cubic Pb₂Y₂O₇ in Fd3̄m, cubic
functional: DFT-r2SCAN
lattice mismatch strain on Si(001) (best symmetry-preserving match): 2.1 %
misfit strain for the best simple symmetry-preserving match to Si(001): 2.1 %
misfit strain for the best simple lattice match to Si(001): 2.1 %

tetragonal SiO₂ in I4̄2d, tetragonal
functional: DFT-r2SCAN
lattice mismatch strain on Si(001) (best symmetry-preserving match): 10.0 %
minimum coincidence cell area A_min on Si(001) (misfit ≤ 2%): 119 Å²
misfit strain for the best simple symmetry-preserving match to Si(001): 10.0 %
misfit strain for the best simple lattice match to Si(001): 8.0 %